First-principles data

Crystal; System; Theory; Result
InMe3 adsorbed on bare α-quartz SiO2(0001), closed by siloxane bridges; associative (non-dissociative) adsorption at 0.70 nm⁻²; r²SCAN+rVV10; shortest In_ads–O_surf bond distance 2.76 Å
InI3 adsorbed on hydroxylated α-Al2O3(0001), with 15.3 bridging OH per nm²; coverage 0.73 per nm², intact; r²SCAN+rVV10; "shortest In_ads–O_surf bond distance 2.30 Å; shortest hydrogen bond donated by surface O-H groups, H···I distance 2.47 Å; largest-magnitude change in I-In bond length on adsorption (signed) 0.201 Å"